r2SCAN+rVV10 on rescaled r2SCAN geometries gives O trapped at a vacancy in Re in P6₃/mmc (vacancies in thermal equilibrium, O₂ partial pressure of 1 bar, neglecting compound formation) (remark: not checked against measurements) a log10 of the solubility in O atoms per host atom (100 °C) of -20.1, a log10 of the solubility in O atoms per host atom (400 °C) of -13.2 and a log10 of the solubility in O atoms per host atom (800 °C) of -9.9.

RPBE on rescaled r2SCAN geometries gives interstitial O in Ta4N5 in I4/m (under 1 bar of O2, if no compound forms) (remark: not checked against measurements) a log10 of the solubility in O atoms per host atom (100 °C) of -22.8, a log10 of the solubility in O atoms per host atom (400 °C) of -14.9 and a log10 of the solubility in O atoms per host atom (800 °C) of -11.2.